DFT results

r2SCAN+rVV10 run on V₄S₉Br₄ in P4/nmm, tetragonal finished: Δa/a (%) per 1% ΔV/V = 0.29, axial strain εc (%) at a volume strain of 1% = 0.43